Simulation summary

r2SCAN shifted to the HSE06 gap + spin-orbit coupling predicts that rhombohedral ordered RaTe₀.₅Se₀.₅ in R3̄m, #166 has a static refractive index n(0) of 2.23, an ε∞ of 4.98, a real part of the complex refractive index at 589 nm of 2.40, a long-wavelength birefringence of 0.007, a birefringence value (Δn) at λ = 589 nm of 0.005 and a direct-transition absorption onset at α = 1 × 10⁴ cm⁻¹ of 2.59 eV.